First-principles data

HSE06 predicts that Ag2Au4In (#8) has a formation energy of -0.12 eV per atom.
r2SCAN+SOC gives SnPb3Se3Te (#160) a formation energy of -0.39 eV per atom.